DFT results

a dielectric-dependent hybrid+SOC run on BaTiO3/CaTiO3, coherently strained to (001)-oriented AgTa0.25Nb0.75O3 finished: hole barrier from BaTiO3 into CaTiO3 = 0.190 eV, calculated energy gap of BaTiO3 = 3.197 eV, calculated energy gap of CaTiO3 = 3.791 eV